Calculated properties

r²SCAN run on tetragonal VNbLu2O8 in I-4m2 finished: ΔHf = -3.31 eV/atom
GGA-PBEsol run on monoclinic WSrO4 in P2/c, (0 1 0) facet, 17.3 Å slab finished: ⟨dNN⟩ = 1.911 Å, film thickness (nucleus to nucleus) = 16.40 Å, closest atom–atom distance = 1.769 Å
r²SCAN run on monoclinic WP2 in C2/m, Cu_{i}⁰ defect, P-rich limit, 36-atom supercell finished: formation energy = 2.28 eV
HISS run on V5Al3 in I4/mmm, (100) surface, 7.3 Å film finished: calculated bandgap = 0.00 eV
MS0 run on monoclinic ZnNa2O2 in P21/c, O_{i}⁰ defect, 40-atom supercell, elemental reference states (remark: doubtful: it includes the strain energy of another functional's geometry) finished: formation energy = 0.06 eV
optPBE-vdW run on ScCuO2, (11-20) film, about 10 Å thick, with Al for the outermost Sc finished: calculated direct band gap = 2.269 eV
r2SCAN+D3(BJ) run on Bi2SSeI2, Cl_{I} defect (site 2 of 2) in a sheet, 1 of 12 replaced (remark: doubtful) finished: CBM depth below vacuum = 4.45 eV
HSE06 run on trigonal SnAl2Sr3O9 in P-3m1, Si_{Al} defect, with 25% silicon (remark: doubtful: the average over energy may be far from the value at the Fermi level itself, and can even change the other way) finished: density of states N(E) averaged over approximately EF ± 0.4 eV = 0.377 states/eV per atom